r²SCAN+rVV10 gives SnMgRb2Se4 [I-42m, tetragonal] a size of the Mg NMR quadrupolar coupling C_Q of 3.94 MHz, a highest zero-field quadrupole resonance frequency of the Mg nuclei of 1.18 MHz, a zz component of the Sn electric-field-gradient tensor in its principal axis system of -3.68 ×10²¹ V/m², a Sn quadrupolar asymmetry parameter η_Q of 0.00, a zz component of the Se electric-field-gradient tensor in its principal axis system of 31.5 ×10²¹ V/m² and a Se quadrupolar asymmetry parameter η_Q of 0.26.
r²SCAN+rVV10 gives NbKOBr2Cl2 [C2, monoclinic] a size of the Cl NMR quadrupolar coupling C_Q of 17.0 MHz and a highest zero-field quadrupole resonance frequency of the Cl nuclei of 8.63 MHz.
r2SCAN gives Au2Pd4La2Ge [I4/mmm, tetragonal] a size of the Pd NMR quadrupolar coupling C_Q of 123 MHz, a highest zero-field quadrupole resonance frequency of the Pd nuclei of 36.8 MHz, a zz component of the Ge electric-field-gradient tensor in its principal axis system of 10.9 ×10²¹ V/m², a Ge quadrupolar asymmetry parameter η_Q of 0.00, a size of the Ge NMR quadrupolar coupling C_Q of 51.7 MHz and a highest zero-field quadrupole resonance frequency of the Ge nuclei of 8.61 MHz.
r2SCAN gives GaZnPdRh [P4mm, tetragonal] a size of the Zn NMR quadrupolar coupling C_Q of 2.95 MHz, a highest zero-field quadrupole resonance frequency of the Zn nuclei of 0.884 MHz, a zz component of the Ga electric-field-gradient tensor in its principal axis system of 0.11 ×10²¹ V/m², a Ga quadrupolar asymmetry parameter η_Q of 0.00, a size of the Ga NMR quadrupolar coupling C_Q of 0.456 MHz and a highest zero-field quadrupole resonance frequency of the Ga nuclei of 0.228 MHz.
r2SCAN predicts that CoTiSc [P4/nmm, tetragonal] has a size of the Ti NMR quadrupolar coupling C_Q of 9.63 MHz, a highest zero-field quadrupole resonance frequency of the Ti nuclei of 2.06 MHz, a zz component of the Co electric-field-gradient tensor in its principal axis system of -0.06 ×10²¹ V/m², a Co quadrupolar asymmetry parameter η_Q of 0.00, a size of the Co NMR quadrupolar coupling C_Q of 0.607 MHz and a highest zero-field quadrupole resonance frequency of the Co nuclei of 0.130 MHz.
r2SCAN gives SrFeRuAs2 [I-4m2] a size of the As NMR quadrupolar coupling C_Q of 14.6 MHz and a highest zero-field quadrupole resonance frequency of the As nuclei of 7.30 MHz.
r2SCAN gives In3Ir2TiZr2 [Amm2, orthorhombic] a size of the Ti NMR quadrupolar coupling C_Q of 30.3 MHz and a highest zero-field quadrupole resonance frequency of the Ti nuclei of 6.38 MHz.
r²SCAN+rVV10 predicts that SmSI [R-3m, rhombohedral] has a size of the I NMR quadrupolar coupling C_Q of 49.3 MHz and a highest zero-field quadrupole resonance frequency of the I nuclei of 14.8 MHz.